Calculated properties

DFT (r2SCAN) gives orthorhombic Rb2GaAlH4 [Pmma] a theoretical density of 2.73 g/cm3, a formation energy ΔEcp relative to the most competing phases of 12 meV atom⁻¹ and an atomization energy per atom of 2.43 eV atom⁻¹. DFT-PBE gives hexagonal DyRhBe [P63/mmc] a theoretical density of 8.65 g/cm3, a formation energy ΔEcp relative to the most competing phases of 33 meV atom⁻¹ and a density of states at the Fermi level of 0.66 per eV per atom. DFT (r2SCAN) predicts that tetragonal SrPbI [P4/nmm] has a theoretical density of 6.44 g/cm3, an atomization energy per atom of 3.13 eV atom⁻¹ and a density of states at the Fermi level of 0.37 per eV per atom. r²SCAN+rVV10 predicts that triclinic Zr2IBrCl2 [P-1] has a theoretical density of 4.95 g/cm3, a formation energy ΔEcp relative to the most competing phases of 24 meV atom⁻¹ and an atomization energy per atom of 4.56 eV atom⁻¹. r²SCAN+rVV10 gives rhombohedral Tl4Sb2Te5 [R-3m] a theoretical density of 7.65 g/cm3, an atomization energy per atom of 2.73 eV atom⁻¹ and a density of states at the Fermi level of 0.026 per eV per atom. DFT (r2SCAN) predicts that rhombohedral CuSnTa2Se4 [R3m] has a theoretical density of 8.52 g/cm3, a formation energy ΔEcp relative to the most competing phases of 109 meV atom⁻¹, an atomization energy per atom of 4.74 eV atom⁻¹ and a density of states at the Fermi level of 0.17 per eV per atom. DFT-PBE gives CsKS [P63mc] a theoretical density of 3.09 g/cm3, a formation energy ΔEcp relative to the most competing phases of 53 meV atom⁻¹ and an atomization energy per atom of 2.55 eV atom⁻¹. r²SCAN+U gives orthorhombic KTiF4 [Cmcm] a theoretical density of 2.85 g/cm3 and a formation energy ΔEcp relative to the most competing phases of -18 meV atom⁻¹. DFT (r2SCAN) gives tetragonal BaU2O7 [I4/mmm] a theoretical density of 8.12 g/cm3, a formation energy ΔEcp relative to the most competing phases of 143 meV atom⁻¹ and an atomization energy per atom of 6.52 eV atom⁻¹. DFT-PBE predicts that orthorhombic Ag2FeO4 [Fddd] has a theoretical density of 5.63 g/cm3, a formation energy ΔEcp relative to the most competing phases of 0 meV atom⁻¹, an atomization energy per atom of 3.78 eV atom⁻¹ and a density of states at the Fermi level of 0.15 per eV per atom. DFT (r2SCAN) gives trigonal SiO2 [P3121] a theoretical density of 2.02 g/cm3, a formation energy ΔEcp relative to the most competing phases of 14 meV atom⁻¹ and an atomization energy per atom of 6.46 eV atom⁻¹. In the lab, SiO2 (hexagonal quartz-like) shows a density of 2.65 g/cm³. In the lab, SiO2 (phase not stated) shows a cohesive energy of 6.43 eV per atom (heats of formation). r²SCAN+rVV10 predicts that cubic KSrHgSb [F-43m] has a theoretical density of 5.76 g/cm3, a formation energy ΔEcp relative to the most competing phases of 9 meV atom⁻¹ and an atomization energy per atom of 2.37 eV atom⁻¹. r²SCAN+rVV10 predicts that cubic Y2SbAs [Fd-3m] has a theoretical density of 5.78 g/cm3, a formation energy ΔEcp relative to the most competing phases of 21 meV atom⁻¹, an atomization energy per atom of 5.23 eV atom⁻¹ and a density of states at the Fermi level of 0.10 per eV per atom. r²SCAN+rVV10 gives Ca3Ag2Zn2P4 [P-3m1] a theoretical density of 4.46 g/cm3, a formation energy ΔEcp relative to the most competing phases of 47 meV atom⁻¹ and an atomization energy per atom of 3.59 eV atom⁻¹. rev-vdW-DF2 gives rhombohedral Ca2PoI2 [R-3m] a theoretical density of 4.77 g/cm3. DFT-PBE predicts that orthorhombic RhPS [Pmn21] has a theoretical density of 5.84 g/cm3, a formation energy ΔEcp relative to the most competing phases of 39 meV atom⁻¹ and an atomization energy per atom of 4.81 eV atom⁻¹. When RhPS (pyrite type) is measured, the density is 6.14 g/cm³ (298 K, X-ray density).